First-principles data

We ran BEEF-vdW on rescaled rev-vdW-DF2 geometries on subsurface B interstitial at the Al-terminated NiAl(100) surface (most stable subsurface site within 2.15 Å of the surface, 1.5 B per nm²) (remark: the same calculation in rev-vdW-DF2 missed its lab check on pure metals; a host atom moved far off its site; metastable, as a structure with a displaced host atom lies lower) and found that its energy relative to adsorbed B is 1.92 eV.